First-principles data

[r2SCAN] ThGe (space group Cmcm, no. 63): calculated band-gap energy = 0.00 eV
[r2SCAN] Mn3B (space group Cmcm): B_0 = 112 GPa
[r2SCAN] CdPt3 (space group Pm-3m, no. 221), neutral Pt monovacancy, Pt-rich: formation enthalpy = 0.96 eV
[r²SCAN+rVV10] (10-10) thallium hexafluoroantimonate surface (space group R-3, no. 148): surface energy σ = 0.24 J m-2